{"compound": "β-Si3N4(0001) surface with 6.0 NH2 and 6.0 NH groups per nm²", "system": "surface N atom (bonded to 2 H and Si, and to Hf of the adsorbate; 0.1 Å above the adsorbate-free surface's top heavy atom; one of 3 alike) beside the adsorbed product of the step Hf-N-H* + Ti(NMe2)4 → Hf-N-Ti(NMe2)3* + HNMe2 (earlier: HfCl4 binds at N-H and loses Cl as HCl, then NH3 replaces the grafted group's Cl with NH2, releasing HCl (three times)), adsorption density 0.67 nm⁻²", "method": "PBEsol ΔSCF on r2SCAN+rVV10 geometries", "remark": "its lab check passed, but had no case like this; the product may have lower forms", "N 1s XPS peak position on a binding-energy scale zeroed at the adsorbate-free surface's vacuum level and calibrated with one measured line [eV]": 402.17, "ΔEB(N 1s) relative to the substrate line [eV]": 1.62}